CCSD(T)//ωB97X-D3(BJ) gives gaseous GaMe2(NMe2) (name: (dimethylamido)dimethylgallium) (remark: not checked against measurements; the ion is at best metastable) an EA (adiabatic) of -0.18 eV and an anion vertical electron detachment energy (VEDE) of 0.62 eV.
ωB97M-V//ωB97X-D3(BJ) gives gaseous Mg(SMe) (name: (methanethiolato)magnesium) (remark: not checked against measurements) an EA (adiabatic) of 1.43 eV.
B2GP-PLYP-D3(BJ)//ωB97X-D3(BJ) gives gaseous TaEtCl3 (name: trichloro(ethyl)tantalum) (remark: not checked against measurements; a ground state's spin is unsure) an EA (adiabatic) of 1.28 eV and an anion vertical electron detachment energy (VEDE) of 1.69 eV.
CCSD(T)//ωB97X-D3(BJ) predicts that gaseous ZnEt(OEt) (name: ethoxo(ethyl)zinc) (remark: not checked against measurements; the ion is at best metastable) has an EA (adiabatic) of -0.11 eV and an anion vertical electron detachment energy (VEDE) of 0.79 eV.
PBE0-D3(BJ)//ωB97X-D3(BJ) gives gaseous EtCp (name: ethylcyclopentadienyl radical) (remark: this method's mean absolute error is over its lab check's limit) an EA (adiabatic) of 1.61 eV.
ωB97M-V//ωB97X-D3(BJ) predicts that gaseous CoI3 (name: cobalt triiodide) (remark: not checked against measurements; unsure, as CCSD(T) disagrees) has an EA (adiabatic) of 4.67 eV.
ωB97M-V//ωB97X-D3(BJ) gives gaseous InCl(dmae) (name: chloro(2-dimethylaminoethoxo)indium) (remark: not checked against measurements) an EA (adiabatic) of 2.40 eV.
ωB97M-V//ωB97X-D3(BJ) predicts that gaseous Htriaz (name: 1,3-diisopropyltriazene) (remark: more diffuse functions might bind the anion more; the ion is at best metastable) has an EA (adiabatic) of -0.63 eV.
CCSD(T)//ωB97X-D3(BJ) predicts that gaseous GaH3(NMe3) (name: trihydrido(trimethylamine)gallium) (remark: not checked against measurements; the ion is at best metastable; a dipole-bound anion wouldn't show in this basis) has an adiabatic electron affinity EA_ad (anion fragments into a weakly bound complex) of -0.68 eV.
ωB97M-V//ωB97X-D3(BJ) gives gaseous SiCl3SiCl2SiCl2 (remark: not checked against measurements) an EA (adiabatic) of 3.37 eV.
PBE0-D3(BJ)//ωB97X-D3(BJ) predicts that gaseous C5Me5 (name: pentamethylcyclopentadienyl radical) (remark: this method's mean absolute error is over its lab check's limit) has an EA (adiabatic) of 1.20 eV.
ωB97M-V//ωB97X-D3(BJ) predicts that gaseous Y(OEt)2 (name: diethoxoyttrium) (remark: not checked against measurements) has an EA (adiabatic) of 0.80 eV.
ωB97M-V//ωB97X-D3(BJ) predicts that gaseous Co(acac)2 (name: bis(acetylacetonato)cobalt) (remark: not checked against measurements; the double hybrid and the other functionals disagree; a ground state's spin is unsure) has an EA (adiabatic) of 0.07 eV and an anion vertical electron detachment energy (VEDE) of 0.56 eV.
B2GP-PLYP-D3(BJ)//ωB97X-D3(BJ) gives gaseous WCp(CO) (name: carbonyl(cyclopentadienyl)tungsten) (remark: not checked against measurements; a ground state's spin is unsure; the ion may have a lower form) an EA (adiabatic) of 1.44 eV.
ωB97M-V//ωB97X-D3(BJ) gives gaseous SiH3CH (remark: not checked against measurements) an EA (adiabatic) of 1.13 eV.
ωB97M-V//ωB97X-D3(BJ) predicts that gaseous AlMe2(OtBu) (name: (tert-butoxo)dimethylaluminium) (remark: not checked against measurements; the ion is at best metastable) has an EA (adiabatic) of -0.22 eV and an anion vertical electron detachment energy (VEDE) of 0.59 eV.
ωB97M-V//ωB97X-D3(BJ) predicts that gaseous Si(allyl)F3 (name: (allyl)trifluorosilane) (remark: not checked against measurements; the ion is at best metastable) has an EA (adiabatic) of -0.72 eV and an anion vertical electron detachment energy (VEDE) of 2.46 eV.
PBE0-D3(BJ)//ωB97X-D3(BJ) gives gaseous SiHF2I (name: difluoroiodosilane) (remark: not checked against measurements) an EA (adiabatic) of 0.59 eV and an anion vertical electron detachment energy (VEDE) of 2.52 eV.
ωB97M-V//ωB97X-D3(BJ) predicts that gaseous ZrCl2(OPh) (name: dichloro(phenoxo)zirconium) (remark: not checked against measurements) has an EA (adiabatic) of 1.22 eV.
r2SCAN-D4//ωB97X-D3(BJ) gives gaseous RuH(CO) (name: carbonylhydridoruthenium) (remark: not checked against measurements; a ground state's spin is unsure) an EA (adiabatic) of 0.68 eV and an anion vertical electron detachment energy (VEDE) of 1.59 eV.
B2GP-PLYP-D3(BJ)//ωB97X-D3(BJ) predicts that gaseous Si(CF3)4 (name: tetrakis(trifluoromethyl)silane) has an EA (adiabatic) of 1.34 eV.
B2GP-PLYP-D3(BJ)//ωB97X-D3(BJ) predicts that gaseous GaMe2(NHtBu) (name: (tert-butylamido)dimethylgallium) (remark: not checked against measurements; the ion is at best metastable) has an EA (adiabatic) of -0.26 eV and an anion vertical electron detachment energy (VEDE) of 0.57 eV.
ωB97M-V//ωB97X-D3(BJ) gives gaseous Ir(OH2) (name: aquairidium) (remark: not checked against measurements; a ground state's spin is unsure) an adiabatic electron affinity EA_ad (anion fragments into a weakly bound complex) of 1.54 eV.
r2SCAN-D4//ωB97X-D3(BJ) predicts that gaseous RuOF4 (name: tetrafluorooxoruthenium) (remark: not checked against measurements; a ground state's spin is unsure) has an EA (adiabatic) of 3.94 eV and an anion vertical electron detachment energy (VEDE) of 4.25 eV.
PBE0-D3(BJ)//ωB97X-D3(BJ) gives gaseous V(OH)2 (name: dihydroxovanadium) (remark: not checked against measurements; a ground state's spin is unsure) an EA (adiabatic) of 0.11 eV and an anion vertical electron detachment energy (VEDE) of 0.10 eV.
CCSD(T)//ωB97X-D3(BJ) predicts that gaseous CH3Cl (name: chloromethane) (remark: not checked against measurements) has an adiabatic electron affinity EA_ad (anion fragments into a weakly bound complex) of 0.19 eV and an anion vertical detachment energy (anion consists of loosely bound fragments) of 3.71 eV.
r2SCAN-D4//ωB97X-D3(BJ) gives gaseous CoCp(NH3) (name: ammine(cyclopentadienyl)cobalt) (remark: not checked against measurements; a structure keeps a stray imaginary mode; the ion is at best metastable; a dipole-bound anion wouldn't show in this basis) an adiabatic electron affinity EA_ad (anion fragments into a weakly bound complex) of -0.39 eV.
B2GP-PLYP-D3(BJ)//ωB97X-D3(BJ) predicts that gaseous SnMe3(NH2) (name: amidotrimethyltin) (remark: not checked against measurements; the ion is at best metastable) has an EA (adiabatic) of -0.58 eV and an anion vertical electron detachment energy (VEDE) of 0.62 eV.
CCSD(T)//ωB97X-D3(BJ) predicts that gaseous ZrCl(OH)3 (name: chlorotrihydroxozirconium) (remark: not checked against measurements; the ion is at best metastable; a dipole-bound anion wouldn't show in this basis) has an EA (adiabatic) of -0.02 eV.
ωB97M-V//ωB97X-D3(BJ) gives gaseous CH3CH2CO2 (remark: not checked against measurements) an EA (adiabatic) of 3.27 eV.
r2SCAN-D4//ωB97X-D3(BJ) predicts that gaseous FeH(CO)3 (name: tricarbonylhydridoiron) (remark: not checked against measurements; the double hybrid and the other functionals disagree; a ground state's spin is unsure) has an EA (adiabatic) of 1.93 eV.
ωB97M-V//ωB97X-D3(BJ) predicts that gaseous FeF(CO)4 (name: tetracarbonylfluoroiron) (remark: not checked against measurements; the double hybrid and the other functionals disagree) has an EA (adiabatic) of 2.04 eV and an anion vertical electron detachment energy (VEDE) of 3.02 eV.